Simulation summary

Cl_C (site 5 of 6) in Cr3Ta2NbC6 (P3m1) (1/24 substitution) was studied in DFT (PBEsol), where its ΔE_sub equals 1.3 eV.

Within DFT (PBEsol), Na2CdSiSe4 (I-42m) is found to have a mean atomic volume of 23 Å³/atom.

Within HSE06 hybrid DFT, a neutral Ge vacancy (10-fold site) in Ti2SiGe3 (C222) (36-atom cell, from the pure elements) (remark: doubtful: it includes the strain energy of another functional's geometry) is found to have a formation energy of 1.7 eV.

Hf_Zr (17-fold site) in Zr5Ga3O (P63/mcm) (1/20 substitution) was studied in SOGGA (remark: doubtful: it includes the strain energy of another functional's geometry), where its ΔE_sub equals 0.2 eV.

Within optB88-vdW, a (100)-oriented surface of CrB-type NbB (thickness t = 9.8 Å) is found to have a work function Φ of 4.2 eV. In experiments on NbB (Cmcm), the work function is 3.61 eV (298 K).

Mg2GeO4 (Pbam) was studied in r2SCAN meta-GGA, where its ΔHf equals -2.5 eV/atom.

Within r2SCAN+rVV10, Sb_Sn in ZnIn2SnO6 (R3) (1/7 substitution) (remark: doubtful: it includes the strain energy of another functional's geometry) is found to have a ΔE_sub of 1.5 eV.

Pb_In in In2Ga4As3Sb3 (P31m) (1/6 substitution) was studied in PBEsol+D3(BJ) (remark: doubtful), where its net spin magnetic moment per cell equals 0.242 μB and its maximum atom-resolved spin moment equals 0.021 μB.

A neutral Rh vacancy in ScRhNi2B (P4/mmm) (30-atom cell) was studied in HSE06 hybrid DFT, where its density of states N(E) averaged over approximately EF ± 0.4 eV equals 0.324 states/eV per atom.

Ga substituting for Al (13-fold site) in Mn3Al9Si (P63/mmc) (1 in 18) was studied in DFT-LDA (remark: doubtful: it includes the strain energy of another functional's geometry), where its ΔE_sub equals 0.3 eV.

ordered Na0.5Li0.5VSe2 (C2/m) was studied in HSE06 hybrid DFT, where its mass density equals 5.289 g/cm^3, its mean nearest-neighbour distance equals 2.564 angstrom and its mean bond length at the Se site for 3-fold coordination equals 2.490 angstrom.

Within r2SCAN+D3(BJ), Nb_i^× in TaNb2MoS8 (P-6m2) (simulation box of 48 atoms) is found to have a maximum atomic displacement in the host lattice of 0.134 angstrom.

V_As^× (next to 6 Nb) in ordered Ta0.125Nb0.875As0.375P0.625 (C2) (simulation box of 32 atoms) was studied in r2SCAN meta-GGA, where its calculated E_gap (HOMO-LUMO) equals 0.000 eV.

Within DSH, Fe_Ni (site 1 of 2) in Ni3Se4O10Cl2 (C2/m) (doped with 11.1% iron) (remark: not the ground state) is found to have a calculated largest gap near EF of 4.965 eV, a calculated E_gap (HOMO-LUMO) of 4.965 eV, a net spin magnetic moment per cell of 20 μB and a maximum atom-resolved spin moment of 3.713 μB.

Pd5Sn (Cmme) was studied in DFT (PBEsol), where its lowest q = 0 optical phonon frequency ν_opt (minus sign if imaginary) equals 52.65 cm⁻¹.

Within r2SCAN meta-GGA, LiSr2Fe2N3 (C2/c) is found to have a density of states N(E) averaged over approximately EF ± 0.4 eV of 0.094 states/eV per atom and a maximum atom-resolved spin moment of 2.484 μB.

The (010) surface of Rh6NiAl5 (Cmmm) (12.6 Å film) was studied in PBEsol+DMFT, where its maximum dynamically screened moment of a d shell in the paramagnetic state equals 0.576 μB, its instantaneous d-shell moment (maximum over sites) equals 1.137 μB and its m*/m_band equals 1.553.

PdCoO2 delafossite was studied in BLYP, where its density of states N(E) averaged over approximately EF ± 0.4 eV equals 0.323 states/eV per atom.

N_i^× in Sc8SnSb5 (I-4) (simulation box of 28 atoms) was studied in optPBE-vdW, where its density of states N(E) averaged over approximately EF ± 0.4 eV equals 0.851 states/eV per atom.

A (111)-oriented surface of Co3Ni (Pm-3m) (thickness t = 4.0 Å) was studied in r2SCAN meta-GGA, where its work function Φ equals 5.0 eV.

A (11-20) thin film of ordered Ba0.5Sr0.5F (~9 Å thick, indexed on the ordered crystal's axes) was studied in r2SCAN meta-GGA, where its density of states N(E) averaged over approximately EF ± 0.2 eV equals 0.316 states/eV per atom.

A (110)-oriented surface of Ag9Cu (P4/mmm) (thickness t = 4.1 Å) was studied in r2SCAN meta-GGA, where its work function Φ equals 4.4 eV.

A neutral Se vacancy (site 1 of 3) in Ge4SSe3 (P21/m) (32-atom cell, from the pure elements) was studied in rVV10, where its formation energy equals 2.2 eV.

Within HISS+SOC, the (010) surface of InBi (Pmmn) (14.1 Å film) is found to have a work function Φ of 3.9 eV.

ordered Sr0.5Ca0.5SiN (P21/m) was studied in r2SCAN meta-GGA, where its density of states N(E) averaged over approximately EF ± 0.4 eV equals 0.107 states/eV per atom.

A neutral Mo vacancy in V2Mo2Al3 (R-3m) (28-atom cell, from the pure elements) was studied in MACE-MPA-0 (machine-learned potential), where its formation energy equals 1.8 eV.

Within r2SCAN+rVV10, Mn_Ga in hexagonal GaS (1/16 substitution) is found to have a net spin magnetic moment per cell of 4 μB and a maximum atom-resolved spin moment of 3.935 μB.

Within vdW-DF3-opt2, a (101)-oriented surface of Y5Sc4Rh4 (I4/m) (thickness t = 11.8 Å) is found to have a work function Φ of 3.3 eV.

HfFeGe (P4/nmm) was studied in r2SCAN-L, where its density of states N(E) averaged over approximately EF ± 0.2 eV equals 0.654 states/eV per atom.

Within RPA@r2SCAN, Mo3WPt4 (Fmm2) is found to have a ΔHf of -0.4 eV/atom.

Within DFT-LDA, Sn substituting for Si in Zn2GeSiP4 (I-4) (1 in 4) (remark: doubtful: it includes the strain energy of another functional's geometry) is found to have a ΔE_sub of 0.8 eV.

LaScTi2O6 (R3) was studied in DFT-LDA, where its net spin moment equals 0.2 μ_B/atom.